## tetragonal Pt₄ScEu₃ (space group P4/mmm, no. 123)
HSE03 results
calculated band gap: 0.00 eV

## trigonal PtNiAl₃ (space group P3m1, no. 156)
r²SCAN results
calculated band gap: 0.00 eV

## tetragonal ZrTaHf (space group I4mm, no. 107)
vdW-DF3-opt2 results
calculated band gap: 0.00 eV

## triclinic As₂TeSeBr₂ (space group P1, no. 1)
r²SCANh results
calculated band gap: 1.04 eV

## rhombohedral RuNaO₃ (space group R3̄c, no. 167)
WC results
remark: not the ground state
calculated band gap: 0.00 eV

## rhombohedral ordered WS₁.₅Se₀.₅ (space group R3m, no. 160), R3m-ordered, unlike-pair fraction 15%
HISS+SOC results
calculated band gap: 1.13 eV

## monoclinic Ga₂Ti₄S (space group C2/m, no. 12), keeping the Zr₄Ga₂S lattice
GGA-PBEsol results
calculated band gap: 0.00 eV

## hexagonal Co₃Ta (space group P6₃/mmc, no. 194)
BEEF-vdW results
calculated band gap: 0.00 eV